DFT results

r²SCAN run on ZnAs (Pbca) finished: average on-site force constant of Zn = 79 N/m, average on-site force constant of As = 149 N/m
r2SCAN+rVV10 run on C8H22Al2F2N2O8P2 (P-1) finished: average on-site force constant of F = 163 N/m
r2SCAN+rVV10 run on NaMn(SCN)3·3H2O (P-3) finished: average on-site force constant of Na = 64 N/m, average on-site force constant of Mn = 109 N/m, average on-site force constant of C = 752 N/m, average on-site force constant of O = 568 N/m, average on-site force constant of N = 597 N/m, average on-site force constant of H = 277 N/m
r2SCAN+rVV10 run on Zr(NH3)F4 (P-1) finished: average on-site force constant of Zr = 440 N/m, average on-site force constant of N = 855 N/m, average on-site force constant of H = 276 N/m, average on-site force constant of F = 132 N/m